Computed values

crystal, space group, method, result
CuBa₂O₄, I4/mmm, r2SCAN, Ba 5d contribution to N(E_F) in states per eV per Ba atom 0.017; Cu 3d contribution to N(E_F) in states per eV per Cu atom 0.24; O 2p contribution to N(E_F) in states per eV per O atom 0.49
Cu₉Mn₃Dy₂P₇, P6̄, r2SCAN, normalized first moment of the occupied P 3p projected density of states about E_F -4.77 eV
CuSr₂Ge₂O₇, P4̄2₁m, r2SCAN, average Bader volume per Sr atom 17.9 Å^3; average Bader volume per Cu atom 11.4 Å^3; average Bader volume per Ge atom 8.3 Å^3; average Bader volume per O atom 16.4 Å^3
Al₅AgS₈, F4̄3m, r2SCAN + spin-orbit coupling, spin-splitting energy ΔE (VB) 14 meV; spin splitting Δ_CB 0.00 meV
VCrAs2, Pmc21, r2SCAN, heat of formation -0.53 eV per atom
La2MgAu3Ga4, P-4m2, r2SCAN, La 5d contribution to N(E_F) in states per eV per La atom 0.75; La 4f contribution to N(E_F) in states per eV per La atom 0.097; Au 5d contribution to N(E_F) in states per eV per Au atom 0.10; Ga 4s contribution to N(E_F) in states per eV per Ga atom 0.037; Ga 4p contribution to N(E_F) in states per eV per Ga atom 0.45
In₂Ca₅Si₂, Cmce, r2SCAN, principal component of the electric field gradient at the indium site -17.8 ×10²¹ V/m²; EFG asymmetry parameter η at the In site 0.43; modulus of the indium nuclear quadrupole coupling e²Qq/h 332 MHz; highest In NQR frequency 54.4 MHz; principal component of the electric field gradient at the silicon site -2.36 ×10²¹ V/m²; EFG asymmetry parameter η at the Si site 0.55
Gd2Mn3Cu9P7, P-6, r2SCAN, saturation magnetization 0.36 T; Fermi-level spin polarization 12 %